First-principles data

Calculations on TaPd10Cu4 (Immm) with RPBE yield a DFT-RPBE adsorption energy E_ads of O of -0.57 eV, a ΔE_OH* (RPBE) of -0.93 eV and an E_ads(O) − E_ads(OH) (RPBE) of 0.36 eV.

Calculations on the (001) surface of Pd2Cd2Al (I4/mmm) with RPBE yield a DFT-RPBE adsorption energy E_ads of O of 0.96 eV.

Calculations on TaNbS(001) surface (P4/nmm) (slab: large) with RPBE yield a DFT-RPBE adsorption energy E_ads of O of 1.42 eV.

With RPBE, we obtain for the (01-15) surface of Ag2GaAl2C (P-3m1) (slab: large) a DFT-RPBE adsorption energy E_ads of O of -0.78 eV.

Calculations on VPt8(301) surface (I4/mmm) with RPBE yield a DFT-RPBE adsorption energy E_ads of O of -0.45 eV, a ΔE_CO* (RPBE) of -1.38 eV and an E_ads(O) − E_ads(CO) (RPBE) of 0.93 eV.

Calculations on the (0001) surface of ScNb3S6 (P6322) with RPBE yield a DFT-RPBE adsorption energy E_ads of O of -0.50 eV, a ΔE_CO* (RPBE) of -0.78 eV and an E_ads(O) − E_ads(CO) (RPBE) of 0.28 eV.

With RPBE, we obtain for MnAuHg(001) surface (Amm2) a DFT-RPBE adsorption energy E_ads of O of 1.52 eV.

Calculations on the (001) surface of Ni2Cu49Ge6 (Cm) with RPBE yield a DFT-RPBE adsorption energy E_ads of O of 0.59 eV, a ΔE_CO* (RPBE) of -1.30 eV and an E_ads(O) − E_ads(CO) (RPBE) of 1.89 eV.

Calculations on the (0001) surface of Co3SeS4 (R3m) (slab: large) with RPBE yield a DFT-RPBE adsorption energy E_ads of O of 2.36 eV, a ΔE_OOH* (RPBE) of 4.90 eV and an E_ads(O) − E_ads(OOH) (RPBE) of -2.53 eV.

Calculations on BiSe(0001) surface (R-3m) with RPBE yield a DFT-RPBE adsorption energy E_ads of O of 2.27 eV.

Calculations on Mn5Ge3(10-12) surface (P6_3/mcm) (slab: large) with RPBE yield a DFT-RPBE adsorption energy E_ads of O of -0.38 eV.

Calculations on ordered Li3Rh2Pt4Ge1.5Si1.5(0001) surface (P-3m1) with RPBE yield a DFT-RPBE adsorption energy E_ads of O of -0.38 eV, a ΔE_CO* (RPBE) of -2.01 eV and an E_ads(O) − E_ads(CO) (RPBE) of 1.63 eV.

With RPBE, we obtain for the (001) surface of TiAgAl (P2/m) (slab: large) a DFT-RPBE adsorption energy E_ads of O of 1.94 eV.

With RPBE, we obtain for Zr19C16As4(0001) surface (R-3m) a DFT-RPBE adsorption energy E_ads of O of 0.81 eV.

Calculations on Mn3Rh4PdAgIn3(001) surface (P2_1) (slab: large) with RPBE yield a DFT-RPBE adsorption energy E_ads of O of 0.77 eV, a ΔE_CO* (RPBE) of -0.64 eV and an E_ads(O) − E_ads(CO) (RPBE) of 1.41 eV.

With RPBE, we obtain for Mo3Be2 (P4/mbm) (slab: large) (remark: −1.86 eV and −2.20 eV on other faces) a DFT-RPBE adsorption energy E_ads of O of -2.26 eV.

With RPBE, we obtain for PaAl3(111) surface (Pm-3m) a DFT-RPBE adsorption energy E_ads of O of -2.16 eV.

Calculations on the (0001) surface of 1T-SnSe2 (P-3m1) (slab: large) with RPBE yield a DFT-RPBE adsorption energy E_ads of O of 2.28 eV, a ΔE_OOH* (RPBE) of 4.82 eV and an E_ads(O) − E_ads(OOH) (RPBE) of -2.54 eV.

Calculations on Ta3Au4(001) surface (P4/nmm) with RPBE yield a DFT-RPBE adsorption energy E_ads of O of 2.39 eV.

With RPBE, we obtain for ordered Li2Rh2Pd4Ge1.5Si1.5(100) surface (C2/m) a DFT-RPBE adsorption energy E_ads of O of 0.39 eV, a ΔE_CO* (RPBE) of -0.97 eV and an E_ads(O) − E_ads(CO) (RPBE) of 1.36 eV.

Calculations on NaSc2Ti4Nb4N11(0001) surface (P-3m1) (slab: large) with RPBE yield a DFT-RPBE adsorption energy E_ads of O of 1.77 eV.

Calculations on Ac2Pd6Si(001) surface (P4mm) with RPBE yield a DFT-RPBE adsorption energy E_ads of O of -0.85 eV, a ΔE_CO* (RPBE) of -1.17 eV and an E_ads(O) − E_ads(CO) (RPBE) of 0.32 eV.

Calculations on Mo5Os4Ir15(0001) surface (P-6m2) with RPBE yield a DFT-RPBE adsorption energy E_ads of O of -0.10 eV, a DFT-RPBE adsorption energy E_ads of N of -0.25 eV and a ΔE_N* − ΔE_O* (RPBE) of -0.15 eV.

With RPBE, we obtain for the (0001) surface of PrNi3 (R-3m) a DFT-RPBE adsorption energy E_ads of O of -0.96 eV.